- LaPSe in Pnma: PET-OMAD-S (machine-learned potential) bulk modulus K 59 GPa
- orthorhombic Zr3AuC in Cmcm, orthorhombic: MACE-MPA-0 (machine-learned potential) (remark: without LO-TO splitting) highest optical phonon frequency at Γ 410 cm-1
- orthorhombic Nb2Ir3Co3 in Amm2, orthorhombic: DFT (r2SCAN) mean atomic volume 13.8 Å³ per atom
- MnPdO4, isolated sheet: DFT (r2SCAN) max. atomic spin moment m_s 2.717 μB